Calculated properties

According to DFT-r2SCAN, rhombohedral Zn$_{15}$Au$_2$Y$_2$ (10-11) (R-3m) has an E$_{surf}$ of 1.2 J/m².
According to DFT-HSE06, monoclinic Rb$_3$SrNb$_4$P$_8$O$_{32}$ (Cm) has a ΔE$_f$ of -2.6 eV per atom.
According to DFT-r2SCAN, monoclinic Cd$_3$PdBa$_3$ (C2/m) has a net magnetic moment μ of 0.0 μ_B/atom.
At the DFT-r2SCAN level, cubic SnZr$_{15}$O$_{32}$ (Im-3m) (no spin) shows a density of 6.30 g/cc and a cohesive energy (E$_{coh}$) of 7.27 eV per atom.